First-principles data

compound, symmetry, method, B_0 [GPa]
ordered Sn₀.₂₅Si₀.₇₅, "P4̄m2, No. 115", GFN1-xTB (tight binding), 80